DFT results

formula	case	theory	remark	anisotropic component (A∥ − A_iso)/2 of the ⁹¹Zr hyperfine tensor [MHz]
monoclinic ZrO₂	Al_Zr-Ta_Zr, charge +1, spin 1/2, about C1 symmetry, nucleus: Zr with 7 O at 2.04 to 2.31 Å, 2.31 Å from the atom with the most spin	HSE06 hybrid DFT	a lower, rearranged state exists; the isotropic part lacks core polarization	0.61